formula, space group, functional, result
La2Sc2O5, Imma, r²SCAN, calculated bandgap 0.00 eV
Ca4(O2)F6, C2/m, r²SCAN+rVV10, compression modulus 95 GPa
Sc3O4, Cmmm, r²SCAN, "minimum plasma energy over polarizations 2.97 eV; principal plasma energy ratio ħω_p,mid/ħω_p,max 0.99; solar absorptance α_s (flat surface) 51 %; T_vis (daylight, 10 nm thick film) 94 %; −ε_1/ε_2 at 633 nm 0.00; R at 633 nm 46 %"
Cd5SeS4, R3m, r²SCAN+rVV10, V/N 25.7 Å^3/atom